{"formula": "trigonal Mn2CuCsI8", "sg": "P-3, trigonal", "xc": "r²SCAN+U+rVV10", "net spin moment [Bohr magnetons per atom]": 0.67}
{"formula": "rhombohedral ReBr3", "sg": "R-3m, rhombohedral", "xc": "r²SCAN+rVV10", "net spin moment [Bohr magnetons per atom]": 0.00}
{"formula": "rhombohedral NiCo2La", "sg": "R3m, rhombohedral", "xc": "r2SCAN meta-GGA", "net spin moment [Bohr magnetons per atom]": 0.00}
{"formula": "Ti2MnCo3", "sg": "Cmmm", "xc": "r2SCAN meta-GGA", "net spin moment [Bohr magnetons per atom]": 0.99}
{"formula": "triclinic VS2Br2", "sg": "P-1, triclinic", "xc": "r²SCAN+rVV10", "net spin moment [Bohr magnetons per atom]": 0.00}
{"formula": "LaCoIn4", "sg": "Pmma", "xc": "r2SCAN meta-GGA", "net spin moment [Bohr magnetons per atom]": 0.00}
{"formula": "trigonal CrCdRbBr6", "sg": "P312, trigonal", "xc": "r²SCAN+U+rVV10", "net spin moment [Bohr magnetons per atom]": 0.33}
{"formula": "monoclinic V2GaCl6", "sg": "C2/m, monoclinic", "xc": "r²SCAN+U+rVV10", "net spin moment [Bohr magnetons per atom]": 0.00}
{"formula": "tetragonal Mn2SrAsP", "sg": "I4mm, tetragonal", "xc": "r2SCAN meta-GGA", "net spin moment [Bohr magnetons per atom]": 0.00}
{"formula": "monoclinic PaTl2Sb2Se6", "sg": "C2/m, monoclinic", "xc": "r²SCAN+rVV10", "net spin moment [Bohr magnetons per atom]": 0.00}
{"formula": "monoclinic VY3Na4O8", "sg": "C2/m, monoclinic", "xc": "r²SCAN+U", "net spin moment [Bohr magnetons per atom]": 0.00}
{"formula": "monoclinic NpLiKBr5", "sg": "C2/c, monoclinic", "xc": "r²SCAN+rVV10", "net spin moment [Bohr magnetons per atom]": 0.50}
{"formula": "orthorhombic PuI2Cl", "sg": "Immm, orthorhombic", "xc": "r²SCAN+rVV10", "net spin moment [Bohr magnetons per atom]": 1.25}
{"formula": "La8In2Sn", "sg": "Immm", "xc": "r2SCAN meta-GGA", "net spin moment [Bohr magnetons per atom]": 0.00}
{"formula": "tetragonal PdCe2BaS5", "sg": "I4/mcm, tetragonal", "xc": "r2SCAN meta-GGA", "net spin moment [Bohr magnetons per atom]": 0.00}
{"formula": "RbFe2Cl8", "sg": "C2/m", "xc": "r²SCAN+U+rVV10", "net spin moment [Bohr magnetons per atom]": 0.00}
{"formula": "monoclinic MoCuBa2O6", "sg": "C2, monoclinic", "xc": "r²SCAN+U", "net spin moment [Bohr magnetons per atom]": 0.00}
{"formula": "cubic IrMgGd4", "sg": "F-43m, cubic", "xc": "r2SCAN meta-GGA", "net spin moment [Bohr magnetons per atom]": 0.01}
{"formula": "triclinic MnC10O2N8H8", "sg": "P-1, triclinic", "xc": "r²SCAN+rVV10", "net spin moment [Bohr magnetons per atom]": 0.00}
{"formula": "monoclinic IrGdSr2O6", "sg": "C2/m, monoclinic", "xc": "r2SCAN meta-GGA", "net spin moment [Bohr magnetons per atom]": 0.50}
{"formula": "orthorhombic RhCr", "sg": "Cmmm, orthorhombic", "xc": "r2SCAN meta-GGA", "net spin moment [Bohr magnetons per atom]": 0.00}
{"formula": "monoclinic Fe2NaRbBr8", "sg": "C2/m, monoclinic", "xc": "r²SCAN+U+rVV10", "net spin moment [Bohr magnetons per atom]": 0.00}
{"formula": "triclinic CrN3H9Br3", "sg": "P-1, triclinic", "xc": "r²SCAN+U+rVV10", "net spin moment [Bohr magnetons per atom]": 0.19}
{"formula": "Ti12PdAl3", "sg": "P4/mmm", "xc": "r2SCAN meta-GGA", "net spin moment [Bohr magnetons per atom]": 0.00}